formula	symmetry	functional	result
AgSnGaF6	P3	r2SCAN+rVV10	cell parameter a 5.561 angstrom; unit-cell edge length c 4.356 angstrom; crystallographic density D_x 5.840 g/cm³; average nearest-neighbor distance 2.025 angstrom; distance from tin to the closest atom in its first coordination shell 2.390 angstrom; d_max from Sn to its first coordination shell 2.467 angstrom
Li₂ZrF₆	#162	GW (G0W0@r2SCAN)	calculated band gap E_g 11.09 eV